First-principles data

Within r²SCAN, Ba1 Bi5 Na3 Ni1 (P4/nmm) is found to have a width of the transparency window above the lowest plasmon of 0.00 eV, a hyperbolic bandwidth of 1.61 eV, a CIE 1976 a,b chroma of 6, a CIE L* of 83, a color coordinate a* of 2 and a b* color value (+ yellow, − blue) of 6.
Within r²SCAN, N3 O1 Sc4 (Pm-3m) is found to have a width of the transparency window above the lowest plasmon of 0.77 eV, a hyperbolic bandwidth of 0.00 eV, a CIE 1976 a,b chroma of 29, a CIE L* of 33, a color coordinate a* of -3 and a b* color value (+ yellow, − blue) of -29.
Within r²SCAN, Mg1 N6 Sc3 Zr2 (C2/m) is found to have a width of the transparency window above the lowest plasmon of 1.03 eV, a hyperbolic bandwidth of 0.00 eV, a CIE 1976 a,b chroma of 18, a CIE L* of 50, a color coordinate a* of -3 and a b* color value (+ yellow, − blue) of -18.
F5 Hg2 Te1 (Fmm2) was studied in r²SCAN, where its width of the transparency window above the lowest plasmon equals 1.87 eV, its hyperbolic bandwidth equals 2.85 eV, its CIE 1976 a,b chroma equals 2, its CIE L* equals 68, its color coordinate a* equals 0.00 and its b* color value (+ yellow, − blue) equals 2.
Cs2 O1 Rb1 (P-3m1) was studied in r²SCAN, where its width of the transparency window above the lowest plasmon equals 0.00 eV, its hyperbolic bandwidth equals 0.73 eV, its CIE 1976 a,b chroma equals 35, its CIE L* equals 57, its color coordinate a* equals -9 and its b* color value (+ yellow, − blue) equals 34.
Within r²SCAN, Ba3 Cs2 O1 (Pmmn) is found to have a width of the transparency window above the lowest plasmon of 1.02 eV, a hyperbolic bandwidth of 0.00 eV, a CIE 1976 a,b chroma of 21, a CIE L* of 72, a color coordinate a* of 2 and a b* color value (+ yellow, − blue) of 21.
Within r²SCAN, Sr1 Te3 Y2 (Immm) is found to have a width of the transparency window above the lowest plasmon of 0.00 eV, a hyperbolic bandwidth of 0.00 eV, a CIE 1976 a,b chroma of 18, a CIE L* of 39, a color coordinate a* of 12 and a b* color value (+ yellow, − blue) of -13.
PdAlO2 (R-3m) was studied in r²SCAN, where its width of the transparency window above the lowest plasmon equals 0.32 eV, its hyperbolic bandwidth equals 1.04 eV, its CIE 1976 a,b chroma equals 6, its CIE L* equals 61, its color coordinate a* equals 5 and its b* color value (+ yellow, − blue) equals -1.